At the RPBE//rev-vdW-DF2 level, SiHCl3* dissociating to SiHCl2* + Cl* on Co/Si-terminated CoSi(100) at 0.6 iPr-dad/nm² (1.56 nm² cell, iPr-dad: 1,4-diisopropyl-1,4-diazabutadiene) (remark: the clean surface's value is doubtful; the clean surface's cell may differ in width) shows an energy of the transition state less that on the clean surface, both relative to the gas of -0.10 eV. According to rev-vdW-DF2, an ordered monolayer of the phosphonic acid C10H6F17O3P (R-PO(OH)2 → RPO3H* + ½ H2, R = 1H,1H,2H,2H-perfluorodecyl) on clean Ni(111) (2.75 × 10¹⁴ molecules/cm², 1 per cell) (remark: not checked against measurements) has a reaction energy per molecule (from the uncoated surface and the gas, negative if favourable) of -1.81 eV, a reaction energy per area (from the uncoated surface and the gas, negative if favourable) of -5.0 eV/nm² and a work function of the uncoated surface of 5.36 eV.